Simulation summary

InTaC2 (P6_3mc), keeping the InVC2 lattice | HSE06 hybrid DFT | calculated bandgap energy 0.91 eV
Mg4Al6O12S (I-43m) | r2SCAN meta-GGA | calculated bandgap energy 4.64 eV
Pt3PdSiGe3 (Pm) | PET-OMat-S (machine-learned potential) | bulk modulus 142 GPa
NbWVSi6 (I4mm) | DFT (PBEsol) | density of states within about 0.2 eV of the Fermi energy 0.289 states/eV per atom